DFT results

MnFe3Pt2Pd2 [No. 47], uniaxial strain ε = +2.4% along [100] by PBEsol -> unit-cell parameter a 3.739 angstrom, cell length b 3.837 angstrom, lattice parameter c 7.539 angstrom, density 12.68 g/cm^3, mean nearest-neighbour distance 2.621 angstrom, shortest Mn–neighbor distance in the first coordination shell 2.593 angstrom